First-principles data

With PBEsol, we obtain for rubidium hydrosulfide (space group #63) (+1% biaxial strain in the (001) plane) a lowest zone-centre optic mode frequency (negative when imaginary) of 46.64 cm^-1, a direction-averaged optical dielectric constant of 2.963 and a directionally averaged long-wavelength refractive index of 1.721.
Calculations on platinum monoboride (space group #63) with HISS yield a density of electronic states g(E) within roughly 0.2 eV on either side of the Fermi level of 0.220 states/eV per atom and an average Fermi velocity of 8.456 10⁵ m/s.